First-principles data

Compound  System  Method  Remark  Core-level C 1s binding-energy shift (relative to C bonded to O and 3 C in gaseous tBuOH) [eV]
α-cristobalite SiO2(101) with 4.9 single silanols per nm²  C atom (in C4H9Cl2HfO; bonded to O and 3 C) of the adsorbed product of the step O-HfCl3* + tBuOH → O-HfCl2(OtBu)* + HCl (earlier: HfCl4 binds at O-H and loses Cl as HCl), coverage 0.61 per nm²  HSE06 ΔSCF on r²SCAN+rVV10 geometries  not checked against measurements; the product may have lower forms  -0.15